Within r²SCAN, Sr3PdAg3 (C2/m) is found to have a density of states at the Fermi level of 0.42 per eV per atom. Within r²SCAN+rVV10, Ba2SnBr (C2/m) is found to have a density of states at the Fermi level of 0.078 per eV per atom. Within r²SCAN, Y$_{2}$Pd$_{4}$SnGe$_{3}$ (P$\bar{4}$m2) is found to have a density of states at the Fermi level of 0.52 per eV per atom. Y5ScSe6 (C2/m) was studied in r²SCAN, where its density of states at the Fermi level equals 0.52 per eV per atom. Sm$_{4}$Pd$_{10}$In$_{21}$ (C2/m) was studied in r²SCAN, where its density of states at the Fermi level equals 0.31 per eV per atom. Rb$_{3}$AgU$_{2}$Se$_{6}$ (C2/m) was studied in r²SCAN+rVV10, where its density of states at the Fermi level equals 0.18 per eV per atom. Y$_{3}$Ru$_{2}$Tl (P4/mmm) was studied in r²SCAN, where its density of states at the Fermi level equals 0.51 per eV per atom. Within r²SCAN, ZrCu$_{2}$Zn$_{9}$ (P6/mmm) is found to have a density of states at the Fermi level of 0.26 per eV per atom. Within r²SCAN, FeCo$_{2}$Pt (I4/mmm) is found to have a density of states at the Fermi level of 0.71 per eV per atom. Within r²SCAN, VCoPd (C2/m) is found to have a density of states at the Fermi level of 0.53 per eV per atom. HfRhPdPt (Pmmm) was studied in r²SCAN, where its density of states at the Fermi level equals 0.82 per eV per atom. AgAu$_{8}$Ga$_{2}$ (C2/m) was studied in r²SCAN, where its density of states at the Fermi level equals 0.23 per eV per atom. Ru$_{2}$NbGa (P4/mmm) was studied in r²SCAN, where its density of states at the Fermi level equals 0.37 per eV per atom. SrMg$_{2}$Si$_{2}$ (P2$_{1}$/m) was studied in r²SCAN, where its density of states at the Fermi level equals 0.15 per eV per atom. Sc$_{6}$Pt$_{13}$In$_{4}$ (Im$\bar{3}$m) was studied in r²SCAN, where its density of states at the Fermi level equals 0.53 per eV per atom. Ca$_{2}$MgAg$_{2}$ (P4/mbm) was studied in r²SCAN, where its density of states at the Fermi level equals 0.52 per eV per atom.